Ga$_{4}$InN$_{5}$ (R3m, #160)
functional: PBE
hole effective mass (harmonic mean over directions): 0.346 m_0

Nb$_{3}$S$_{8}$V (Pmm2, #25)
functional: PBE+D3(BJ)
theoretical density: 4.443 g cm⁻³
average distance from each atom to its closest neighbor: 2.428 Å
lattice parameter a: 3.273 Å
unit cell dimension b: 11.81 Å
cell length c: 5.664 Å
average Nb-site bond length (6 nearest neighbors): 2.459 Å

K$_{2}$NbO$_{6}$Ta (Amm2, #38)
functional: revTPSS
remark: doubtful: it includes the strain energy of another functional's geometry
formation enthalpy: -2.6 eV atom⁻¹

Cl$_{5}$O$_{4}$Re$_{2}$ (P1, #1), +1.5% biaxial strain parallel to (001)
functional: PBEsol
remark: doubtful
hole effective mass (harmonic mean over directions): 5.495 m_0

AsMn$_{3}$Ni (P4/mmm, #123)
functional: PBEsol
remark: not the ground state
DOS near E$_{F}$ (about ±0.2 eV): 0.799 states/eV per atom
degree of spin polarisation around E$_{F}$: -50.14 %

V3WO8 (P1), on the lattice of Hf3WO8
functional: PBE
average distance from each atom to its closest neighbor: 1.825 Å
average V-site bond length (7 nearest neighbors): 2.215 Å

SSeW, nanosheet, +2% in-plane biaxial strain
functional: PBE
remark: doubtful
electron affinity (EA): 3.7 eV

AsGa$_{2}$P (P$\bar{4}$m2, #115)
functional: PBEsol
lattice parameter a: 3.926 Å
cell length c: 11.08 Å
theoretical density: 4.774 g cm⁻³
average distance from each atom to its closest neighbor: 2.395 Å
minimum first-shell coordination distance d$_{min}$ of As: 2.431 Å
maximum first-shell bond length around arsenic: 2.432 Å